Calculated properties

Compound, Space group, Case, experiment, Theory, Remark, 300 K lattice-scattering resistivity in the basal plane [μΩ-cm], c-axis resistivity due to electron-phonon scattering at 300 K [μΩ-cm], Electron-phonon coupling strength λ, Electron MFP at 300 K [nm]
fcc La, Fm-3m, "+2% biaxial strain in the (001) plane, other dimensions held", "unstrained La (fcc, Fm-3m): resistivity = 65 μΩ cm (273.15 K, ideal resistivity, impurity part subtracted); unstrained La (α, P63/mmc): electron–phonon coupling constant = 0.76", PBEsol, doubtful, 92.84, 92.65, 2.896, 0.877